First-principles data

Pd₈Au₂In [C2/m, no. 12] was studied in DFT-r2SCAN, where its formation energy equals -0.2 eV per atom.
SrCu₃Rh₄O₁₂ [Im3̄, no. 204] was studied in r2SCAN+U, where its plasma frequency equals 1.78 eV, its rms Fermi velocity equals 1.88 ×10⁵ m/s, its resistivity times mean free path equals 32.9 ×10⁻¹⁶ Ω m² and its spin polarisation of current equals -99 %.
KAuSe2 [P4/mbm] was studied in r2SCAN+rVV10, where its distance to the next valence band equals 0.42 eV.
CsUTiTe5 [Pmma] was studied in r2SCAN+rVV10, where its volume equals 34 Å³ per atom.
Cs5SbO4F2 [Amm2] was studied in r2SCAN+rVV10 shifted to the HSE06 gap, where its refractive index at 589 nm (along a) equals 1.67, its refractive index at 589 nm (along b) equals 1.67 and its refractive index at 589 nm (along c) equals 1.66.
YPd4Zn3 [R-3m] was studied in DFT-r2SCAN, where its electrons per atom (filled shells, Y 4d) equals 2.1, its band centre from the Fermi level (filled shells, Y 4d) equals -2.84 eV, its electrons per atom (filled shells, Pd 4d) equals 9.5, its band centre from the Fermi level (filled shells, Pd 4d) equals -3.29 eV, its electrons per atom (filled shells, Zn 3d) equals 10 and its band centre from the Fermi level (filled shells, Zn 3d) equals -7.41 eV.
Within r2SCAN+rVV10 shifted to the HSE06 gap, C₁₇H₁₈O₄ [Cc, no. 9] is found to have a refractive index at long wavelengths of 1.78, an electronic permittivity of 3.18, a refractive index at 589 nm of 1.86, a birefringence at long wavelengths of 0.234, a birefringence at 589 nm of 0.297 and a Abbe number of 12.
Sc₂AgZn₃ [Fmmm, no. 69] was studied in DFT-r2SCAN, where its reflectance (450 nm) equals 46 %, its reflectance (550 nm) equals 48 %, its reflectance (633 nm) equals 61 % and its reflectance (650 nm) equals 62 %.